First-principles data

V₆FeCo (space group P4/mmm) by r2SCAN → orbital-resolved DOS at EF for V 3d (eV⁻¹ per V atom) 0.50, orbital-resolved DOS at EF for Fe 3d (eV⁻¹ per Fe atom) 0.35, orbital-resolved DOS at EF for Co 3d (eV⁻¹ per Co atom) 0.31
EuCu₄Ga (space group Cmmm) by r2SCAN → orbital-resolved DOS at EF for Eu 5d (eV⁻¹ per Eu atom) 0.70, orbital-resolved DOS at EF for Eu 4f (eV⁻¹ per Eu atom) 1.05, orbital-resolved DOS at EF for Cu 3d (eV⁻¹ per Cu atom) 0.12, orbital-resolved DOS at EF for Ga 4s (eV⁻¹ per Ga atom) 0.061, orbital-resolved DOS at EF for Ga 4p (eV⁻¹ per Ga atom) 0.65
HfTiAu₆ (space group C2/m) by r2SCAN → orbital-resolved DOS at EF for Hf 5d (eV⁻¹ per Hf atom) 0.84, orbital-resolved DOS at EF for Ti 3d (eV⁻¹ per Ti atom) 1.33, orbital-resolved DOS at EF for Au 5d (eV⁻¹ per Au atom) 0.083
Co3S4 (space group C2/m) by r2SCAN → orbital-resolved DOS at EF for Co 3d (eV⁻¹ per Co atom) 0.28, orbital-resolved DOS at EF for S 3p (eV⁻¹ per S atom) 0.12
Mg₅Rh₄Ag (space group P4/mmm) by r2SCAN → orbital-resolved DOS at EF for Rh 4d (eV⁻¹ per Rh atom) 0.51, orbital-resolved DOS at EF for Ag 4d (eV⁻¹ per Ag atom) 0.022
Ba₃In₃Ga₈ (space group Immm) by r2SCAN → orbital-resolved DOS at EF for Ba 5d (eV⁻¹ per Ba atom) 0.36, orbital-resolved DOS at EF for In 5s (eV⁻¹ per In atom) 0.12, orbital-resolved DOS at EF for In 5p (eV⁻¹ per In atom) 0.29, orbital-resolved DOS at EF for Ga 4s (eV⁻¹ per Ga atom) 0.057, orbital-resolved DOS at EF for Ga 4p (eV⁻¹ per Ga atom) 0.25
Ni₈Si (space group I4/mmm) by r2SCAN → orbital-resolved DOS at EF for Ni 3d (eV⁻¹ per Ni atom) 0.80, orbital-resolved DOS at EF for Si 3p (eV⁻¹ per Si atom) 0.21
Ca₃Au₄In₇ (space group C2/m) by r2SCAN → orbital-resolved DOS at EF for Ca 3d (eV⁻¹ per Ca atom) 0.37, orbital-resolved DOS at EF for Au 5d (eV⁻¹ per Au atom) 0.068, orbital-resolved DOS at EF for In 5s (eV⁻¹ per In atom) 0.064, orbital-resolved DOS at EF for In 5p (eV⁻¹ per In atom) 0.37
HgTl (space group Pm3̄m) by r2SCAN → orbital-resolved DOS at EF for Hg 5d (eV⁻¹ per Hg atom) 0.020, orbital-resolved DOS at EF for Tl 6s (eV⁻¹ per Tl atom) 0.053, orbital-resolved DOS at EF for Tl 6p (eV⁻¹ per Tl atom) 0.80
Y2Cu7Al12 (space group P-3) by r2SCAN → orbital-resolved DOS at EF for Y 4d (eV⁻¹ per Y atom) 0.54, orbital-resolved DOS at EF for Cu 3d (eV⁻¹ per Cu atom) 0.060, orbital-resolved DOS at EF for Al 3p (eV⁻¹ per Al atom) 0.26
Ca₃CuAu (space group C2/m) by r2SCAN → orbital-resolved DOS at EF for Ca 3d (eV⁻¹ per Ca atom) 0.58, orbital-resolved DOS at EF for Cu 3d (eV⁻¹ per Cu atom) 0.055, orbital-resolved DOS at EF for Au 5d (eV⁻¹ per Au atom) 0.035
lanthanum diarsenide (LaAs₂) (space group Cmce) by r2SCAN+rVV10 → orbital-resolved DOS at EF for La 5d (eV⁻¹ per La atom) 0.17, orbital-resolved DOS at EF for La 4f (eV⁻¹ per La atom) 0.057, orbital-resolved DOS at EF for As 4s (eV⁻¹ per As atom) 0.015, orbital-resolved DOS at EF for As 4p (eV⁻¹ per As atom) 0.40